monoclinic ordered MoS0.75Te1.25 [No. 6] by r2SCAN+D3(BJ) → mean distance between the molybdenum site and the 8 closest atoms 2.690 angstrom